| crystal | case | theory | remark | ΔG$_{RC}$ relative to isolated reactants (T = 25 °C) [kJ mol⁻¹] | G(TS1) − ΣG(isolated reactants) at 25 °C (Si–O bond formation and 2 H transfers) [kJ mol⁻¹] | G(adduct intermediate) − G(separated reactants) at 25 °C [kJ mol⁻¹] | Gibbs energy of the second transition state relative to the separated reactants (C-O forms, Si-C breaks, O-O breaks and 2 H transfers, 25 °C) [kJ/mol] | ΔG of the product complex vs. separated reactants (25 °C) [kJ mol⁻¹] |
|---|---|---|---|---|---|---|---|---|
| the aqueous oxidation of the Si-C bond of Si(OH)3-CH3 (a cluster model of a low-k organosilicate) by H2SO5 | 3 further explicit waters, etchant at 1 mol/L, its parts already together, multistep oxidation | PBE0-D3(BJ)/SMD//B3LYP-D4 | this method missed its lab check | 7.4 | 72.3 | 60.6 | 137.4 | -332.4 |